Simulation summary

amorphous InGaZnO4 (cooled at 270 K/ps), O atom (bonded to 2 In and 2 Ga at 1.88 to 2.55 Å), defect-free, quenched sample 3
functional: LAK on r²SCAN geometries
remark: such values missed their lab check; a learned potential made the glass
oxygen-17 quadrupolar coupling C_Q: 3.13 MHz